Simulation summary

Crystal & Case & Method & Remark & Zn 2p BE shift vs. mean Zn BE of the defect-free film [eV] \\
\hline
non-crystalline InGaZnO4 & Zn atom (with a share of the trapped electrons; neighbours O at 2.05, 2.16, 2.17 and 2.24 Å; nearest metal Ga at 2.58 Å; 1.93 Å from the defect) at an O vacancy (charge 0; the missing O was bonded to 2 Ga and 1 Zn; nearest metals Ga at 1.3 Å, Zn at 1.9 Å, Ga at 2.5 Å, Ga at 3.1 Å and Zn at 3.4 Å) & LAK ΔSCF on r²SCAN geometries & not checked against measurements; a learned potential made the glass & -0.49 \\